bare Mo(110), reaction SiMe3(OMe) → C4H11OSi* + H* (by C-H scission; SiMe3(OMe) = methoxytrimethylsilane), 1.12 nm² cell
functional: r2SCAN+rVV10
Bader charge on the reacting Mo atom in the transition state: 0.18 e
Bader charge on the reacting C atom in the transition state: 0.24 e
Bader charge on the reacting H atom in the transition state: -0.14 e

clean (110) surface of tungsten, reaction MoCl5 → MoCl4* + Cl*, 1.13 nm² periodic slab model
functional: r2SCAN+rVV10
Bader charge on the reacting Mo atom in the transition state: 1.13 e
Bader charge on the reacting Cl atom in the transition state: -0.59 e